DFT results

Crystal  Case  Method  Remark  Result
process NH₃ + Si(OH)₂(SiH₃)₂ → Si(OH)₂(NH₂)(SiH₃) + SiH₄ in the aqueous phase  pure water as a continuum only, non-dissociated solutes at 1 mol/L  ωB97M-V/C-PCM//B3LYP-D4  checked against only a few measurements  G(products) − G(reactants) at 25 °C -81.0 kJ/mol
reaction Si(OH)(NH₂)₂(NHSiH₃) + H₃PO₄ → SiH₃(NH₂) + Si(OH)(NH₂)₂(OP(O)(OH)₂) in water  pure water as a continuum only, non-dissociated solutes at 1 mol/L  r2SCAN-D4/SMD//B3LYP-D4  checked against only a few measurements  G(products) − G(reactants) at 25 °C -69.1 kJ/mol
process H₂O + SiF(OH)₂(OSiF₃) → SiF₃(OH) + SiF(OH)₃ in the aqueous phase  pure water as a continuum only, non-dissociated solutes at 1 mol/L  PBE0-D3(BJ)/SMD//B3LYP-D4  checked against only a few measurements  G(products) − G(reactants) at 25 °C -3.7 kJ/mol
aqueous reaction HF + H15FSi10 (SMILES F[SiH]1[SiH]2[SiH2][SiH]3[SiH2][SiH]([SiH2]2)[SiH2][SiH]1[SiH2]3) → H16F2Si10 (SMILES F[SiH](F)[SiH]1[SiH2][SiH]2[SiH2][SiH2][SiH2][SiH]([SiH2]2)[SiH2]1)  pure water as a continuum only, non-dissociated solutes at 1 mol/L  PBE0-D3(BJ)/SMD//B3LYP-D4  checked against only a few measurements; the continuum hydrates HF too weakly  G(products) − G(reactants) at 25 °C -68.1 kJ/mol
the aqueous reaction HOOCCOOH + Si(OH)3(OAl(OH)2(H2O)) → Al(OH)2(OC(O)(C(O)(OH)))(H2O) + Si(OH)4  undissociated molecules at 1 mol/L in pure water, no explicit solvent  PBE0-D3(BJ)/SMD//B3LYP-D4  checked against only a few measurements  G(products) − G(reactants) at 25 °C -7.6 kJ/mol
reaction producing In(OH)₂(NH₂)(H₂O) plus InF(OH)₂(H₂O) from In(OH)₂(NHInF(OH)(H₂O))(H₂O) and H₂O in aqueous medium  pure water as a continuum only, non-dissociated solutes at 1 mol/L  r2SCAN-D4/SMD//B3LYP-D4  checked against only a few measurements  G(products) − G(reactants) at 25 °C 6.8 kJ/mol
process S(O)₂(OH)(OOH) + GeH₂(GeH₃)₂ → H₂SO₄ + GeH(OH)(GeH₃)₂ in the aqueous phase  pure water as a continuum only, non-dissociated solutes at 1 mol/L  DLPNO-CCSD(T)/CBS//B3LYP-D4 plus ωB97M-V/SMD solvation  checked against only a few measurements  G(products) − G(reactants) at 25 °C -380.6 kJ/mol
process HF + Si(NH₂)₂(SiH₃)(NHSiH₃) → SiH₃(NH₂) + SiF(NH₂)₂(SiH₃) in the aqueous phase  pure water as a continuum only, non-dissociated solutes at 1 mol/L  ωB97M-V/C-PCM//B3LYP-D4  checked against only a few measurements  G(products) − G(reactants) at 25 °C -83.4 kJ/mol
process CH₃C(O)OOH + Si(GeH₃)₄ → CH₃COOH + Si(GeH₃)₃(OGeH₃) in the aqueous phase  pure water as a continuum only, non-dissociated solutes at 1 mol/L  ωB97M-V/SMD//B3LYP-D4  checked against only a few measurements  G(products) − G(reactants) at 25 °C -402.5 kJ/mol; reaction energy (electronic, no ZPE or thermal corrections) -405.4 kJ/mol
process CH₃C(O)OOH + SiH(GeH₃)₃ → CH₃COOH + SiH(GeH₃)₂(OGeH₃) in the aqueous phase  pure water as a continuum only, non-dissociated solutes at 1 mol/L  DLPNO-CCSD(T)/CBS//B3LYP-D4 plus ωB97M-V/SMD solvation  checked against only a few measurements  G(products) − G(reactants) at 25 °C -415.1 kJ/mol
process CH₃C(O)OOH + Ge(OH)₃(SiH₃) → CH₃COOH + Ge(OH)₃(OSiH₃) in the aqueous phase  pure water as a continuum only, non-dissociated solutes at 1 mol/L  PBE0-D3(BJ)/SMD//B3LYP-D4  checked against only a few measurements  G(products) − G(reactants) at 25 °C -426.0 kJ/mol
process H₂O₂ + GeF(SiH₃)₃ → H₂O + GeF(SiH₃)₂(OSiH₃) in the aqueous phase  pure water as a continuum only, non-dissociated solutes at 1 mol/L  ωB97M-V/C-PCM//B3LYP-D4  checked against only a few measurements  G(products) − G(reactants) at 25 °C -438.6 kJ/mol
solution-phase reaction H₃PO₄ + GeH₂(GeH₃)₂ → P(O)(OH)₂(OGeH(GeH₃)₂) + H₂ (solvent: water)  pure water as a continuum only, non-dissociated solutes at 1 mol/L  DLPNO-CCSD(T)/CBS//B3LYP-D4 plus ωB97M-V/SMD solvation  checked against only a few measurements  G(products) − G(reactants) at 25 °C -4.7 kJ/mol
the aqueous reaction H3PO4 + Ge(OH)3(OGeF2(OH)) → P(O)(OH)2(OGeF2(OH)) + Ge(OH)4  undissociated molecules at 1 mol/L in pure water, no explicit solvent  r2SCAN-D4/SMD//B3LYP-D4  checked against only a few measurements  G(products) − G(reactants) at 25 °C 15.4 kJ/mol
the aqueous reaction HF + Si(OSiH3)3(NHSiH3) → SiF(OSiH3)3 + SiH3(NH2)  undissociated molecules at 1 mol/L in pure water, no explicit solvent  PBE0-D3(BJ)/SMD//B3LYP-D4  checked against only a few measurements; the continuum hydrates HF too weakly  G(products) − G(reactants) at 25 °C -61.6 kJ/mol
process H₂O + Si(SiH₃)₂(OSiH₃)₂ → Si(OH)(SiH₃)(OSiH₃)₂ + SiH₄ in the aqueous phase  pure water as a continuum only, non-dissociated solutes at 1 mol/L  ωB97M-V/C-PCM//B3LYP-D4  checked against only a few measurements  G(products) − G(reactants) at 25 °C -132.5 kJ/mol
process CH₃C(O)OOH + SiF(OH)₂(SiH₃) → CH₃COOH + SiF(OH)₂(OSiH₃) in the aqueous phase  pure water as a continuum only, non-dissociated solutes at 1 mol/L  PBE0-D3(BJ)/SMD//B3LYP-D4  checked against only a few measurements  G(products) − G(reactants) at 25 °C -520.2 kJ/mol
process CH₃C(O)OOH + SiF(OH)(SiH₃)₂ → CH₃COOH + SiF(OH)(SiH₃)(OSiH₃) in the aqueous phase  pure water as a continuum only, non-dissociated solutes at 1 mol/L  PBE0-D3(BJ)/SMD//B3LYP-D4  checked against only a few measurements  G(products) − G(reactants) at 25 °C -521.7 kJ/mol
the aqueous reaction Si(NH2)3(N(CH3)2) + HF → CH3(NHCH3) + SiF(NH2)3  undissociated molecules at 1 mol/L in pure water, no explicit solvent  r2SCAN-D4/SMD//B3LYP-D4  checked against only a few measurements; the continuum hydrates HF too weakly  G(products) − G(reactants) at 25 °C -118.9 kJ/mol
the aqueous reaction HF + SiH(GeH3)3 → SiF(GeH3)3 + H2  undissociated molecules at 1 mol/L in pure water, no explicit solvent  ωB97M-V/C-PCM//B3LYP-D4  checked against only a few measurements  G(products) − G(reactants) at 25 °C -73.5 kJ/mol
the aqueous reaction H2O2 + Ti(OH)3(OHf(OH)3) → Hf(OH)3(OOH) + Ti(OH)4  undissociated molecules at 1 mol/L in pure water, no explicit solvent  DLPNO-CCSD(T)/CBS//B3LYP-D4 plus ωB97M-V/SMD solvation  checked against only a few measurements  G(products) − G(reactants) at 25 °C 18.0 kJ/mol
process SiF₃(NHSiH₃) + NH₂OH → SiF₃(ONH₂) + SiH₃(NH₂) in the aqueous phase  pure water as a continuum only, non-dissociated solutes at 1 mol/L  PBE0-D3(BJ)/SMD//B3LYP-D4  checked against only a few measurements  G(products) − G(reactants) at 25 °C -8.4 kJ/mol
process HF + SiCl(OH)₃ → HCl + SiF(OH)₃ in the aqueous phase  pure water as a continuum only, non-dissociated solutes at 1 mol/L  ωB97M-V/C-PCM//B3LYP-D4  checked against only a few measurements  G(products) − G(reactants) at 25 °C -47.0 kJ/mol
process CH₃C(O)OOH + Si(OH)₃(SiH₂OH) → CH₃COOH + Si(OH)₃(OSiH₂OH) in the aqueous phase  pure water as a continuum only, non-dissociated solutes at 1 mol/L  r2SCAN-D4/SMD//B3LYP-D4  checked against only a few measurements  G(products) − G(reactants) at 25 °C -567.7 kJ/mol
reaction H₂O + Ge(OH)₃(OGe(OH)₃) → 2 Ge(OH)₄ in aqueous solution  pure water as a continuum only, non-dissociated solutes at 1 mol/L  ωB97M-V/C-PCM//B3LYP-D4  checked against only a few measurements  G(products) − G(reactants) at 25 °C -3.5 kJ/mol
process H₂O + SiH₂(OH)(PH₂) → SiH₂(OH)₂ + PH₃ in the aqueous phase  pure water as a continuum only, non-dissociated solutes at 1 mol/L  DLPNO-CCSD(T)/CBS//B3LYP-D4 plus ωB97M-V/SMD solvation  checked against only a few measurements  G(products) − G(reactants) at 25 °C -85.4 kJ/mol
process H₃PO₄ + GeF₃(OSiH₃) → P(O)(OH)₂(OGeF₃) + SiH₃(OH) in the aqueous phase  pure water as a continuum only, non-dissociated solutes at 1 mol/L  PBE0-D3(BJ)/SMD//B3LYP-D4  checked against only a few measurements  G(products) − G(reactants) at 25 °C 19.1 kJ/mol
aqueous reaction HF + H6O10Si6 (SMILES O[Si]12O[SiH]3O[SiH]4O[SiH](O3)O[SiH](O[SiH](O4)O1)O2) → H7FO10Si6 (SMILES O[SiH]1O[SiH]2O[SiH](O1)O[SiH]1O[SiH](O2)O[Si](O)(F)O1)  pure water as a continuum only, non-dissociated solutes at 1 mol/L  DLPNO-CCSD(T)/CBS//B3LYP-D4 plus ωB97M-V/SMD solvation  checked against only a few measurements; the continuum hydrates HF too weakly  G(products) − G(reactants) at 25 °C -15.7 kJ/mol
process SiH₃F + H₂O → HF + SiH₃(OH) in the aqueous phase  pure water as a continuum only, non-dissociated solutes at 1 mol/L  LC-ωPBE-D3(BJ)/SMD//B3LYP-D4  checked against only a few measurements; the continuum hydrates HF too weakly  G(products) − G(reactants) at 25 °C 31.3 kJ/mol
process H₂O₂ + GeH(GeH₃)₃ → H₂O + Ge(OH)(GeH₃)₃ in the aqueous phase  pure water as a continuum only, non-dissociated solutes at 1 mol/L  DLPNO-CCSD(T)/CBS//B3LYP-D4 plus ωB97M-V/SMD solvation  checked against only a few measurements  G(products) − G(reactants) at 25 °C -357.7 kJ/mol
process HF + Ga(OH)₂(AsH₂)(H₂O) → AsH₃ + GaF(OH)₂(H₂O) in the aqueous phase  pure water as a continuum only, non-dissociated solutes at 1 mol/L  PBE0-D3(BJ)/SMD//B3LYP-D4  checked against only a few measurements; the continuum hydrates HF too weakly  G(products) − G(reactants) at 25 °C -34.4 kJ/mol
the aqueous reaction H3PO4 + GaCl2(AsH2)(H2O) → P(O)(OH)2(OGaCl2(H2O)) + AsH3  undissociated molecules at 1 mol/L in pure water, no explicit solvent  ωB97M-V/C-PCM//B3LYP-D4  checked against only a few measurements  G(products) − G(reactants) at 25 °C -32.0 kJ/mol